Simulation summary

We ran AM05 on C4 Cr3 Mo2 Nb2 V1 in I4mm (remark: doubtful: it includes the strain energy of another functional's geometry) and found that its enthalpy of mixing ΔH_mix from the P4mm end members NbMoCr2C2 and NbMoV2C2 is -13.66 meV/atom.